Calculated properties

Q: What does r2SCAN ΔSCF on r2SCAN+rVV10 geometries give for a surface Si atom (bonded to 3 C, and to C of the adsorbate; 0.1 Å above the adsorbate-free surface's top heavy atom) beside reacted InMe3 (split into CH3In (on C and Si), CH3 (on Si) and CH3 (on C)) on 4H-SiC (11-20), clean (adsorbate coverage of 0.93 per nm²) (remark: its lab check passed, but had no case like this; other products may be lower)?
A: The E_B(Si 2p3/2) (adsorbate-free surface E_vac = 0, calibrated to one experimental line) is 105.03 eV, the Si 2p3/2 chemical shift referenced to the substrate's own Si 2p3/2 line is -0.51 eV, the initial-state contribution to the Si 2p3/2 core-level shift relative to the substrate peak is -0.72 eV and the Si 2p3/2 final-state shift vs. the substrate line is 0.21 eV.

Task: estimate the r2SCAN result for the Ni atom at the [1-100]-axis symmetric tilt grain boundary on the (11-24) plane of hcp Ru (Ru substitutional site, 1.8 Å off the boundary plane, 1 solute/0.65 nm²) (remark: this method missed its lab check).
Answer: impurity segregation energy with respect to the substitutional position in bulk Ru (negative = attractive) -0.09 eV

Task: estimate the HSE06 result for an As antisite on the B site adjacent to a Be-on-B substitution (AsB–BeB) in cubic boron arsenide (lowest-energy configuration for each charge state) (remark: not checked against measurements).
Answer: relaxation volume for q = -1, E_F at the VBM 22.9 Å3, relaxation volume in charge state -1 with the Fermi level at the conduction band minimum 23.9 Å3, min. slope of formation energy vs. (001) biaxial tensile strain across orientational variants of the defect, q = -1, E_F = VBM -326 meV/%, max. slope of formation energy vs. (001) biaxial tensile strain across orientational variants of the defect, q = -1, E_F = VBM -298 meV/%, strain sensitivity of the defect formation energy under [110] uniaxial tensile stress, signed minimum over orientations (q = -1, Fermi level at VBM) -188 meV/% and maximum strain derivative of the defect formation energy over orientations, uniaxial tension along [110], charge state -1, Fermi level at the VBM -116 meV/%

Q: What does PBEsol give for the band of the scissor of NH2 bonded to Si (one mode per cell) at the reacting site after the step N-MoCl4* + NH3 → N-MoCl3(NH2)* + HCl (earlier: MoCl5 binds at N-H and loses Cl as HCl; one surface proton had also moved) on β-Si3N4(0001) with NH2 and NH coverages of 6.0 and 6.0 nm⁻² (lateral cell size 1.5 nm²) (remark: not checked against measurements; the product may have lower forms)?
A: The IR intensity per cell with the field normal to the surface is 18 km/mol.

Task: estimate the HSE06 result for a Ti-on-Al substitution (TiAl) in ordered In0.5Al0.5P (P-4m2).
Answer: shortest Ti–P bond length, q = +1 2.40 angstrom, Ti dopant offset from the lattice site at q = +1 0.01 angstrom, shortest Ti–P bond length, q = 0 2.46 angstrom, Ti dopant offset from the lattice site at q = 0 0.00 angstrom, shortest Ti–P bond length, q = -1 2.49 angstrom and Ti dopant offset from the lattice site at q = -1 0.01 angstrom

Q: What does optB88-vdW//rev-vdW-DF2 give for the reaction CH3CH2I* → C2H5* + I* on Ir(111) precovered with 7.8 Cl per nm² (1.03 nm² cell) (remark: the same calculation in rev-vdW-DF2 missed its lab check on clean surfaces' barriers; the layer rearranges into a higher form than its reference, and a lower one may exist; the barrier may be too high, as the path starts above the reactants' lowest state; the search may have missed a lower arrangement of the layer; a lower path, on which other bonds change too, may exist)?
A: The reverse activation barrier from the separately adsorbed products is 1.87 eV.

Q: What does PBEsol on HSE06 geometries give for a Tc-on-Si substitution (TcSi) in alpha-quartz silica (P3221) (charge +1, spin 1, about C2 symmetry, nucleus: Tc with 4 O at 1.80 Å, part of the defect and with the most spin) (remark: not checked against measurements)?
A: The C_Q(⁹⁹Tc) is -11.9 MHz.

Task: estimate the PBEsol ΔSCF on r2SCAN+rVV10 geometries result for a C atom (bonded to O and 2 C; one of 2 alike) of intact adsorbed acetylacetone (enol) on fluorinated wurtzite ZnO(10-10) slab, 11.9 F per nm² (adsorbate coverage of 0.75 per nm²) (remark: its lab check passed, but had no case like this; the surface is metastable, as it has a lower form; at best metastable, as a reacted form is lower; a bond of the surface opens; less sure, as electrons probably drifted into a level that the hole pulls down).
Answer: E_B(C 1s) (adsorbate-free surface E_vac = 0, calibrated to one experimental line) 293.67 eV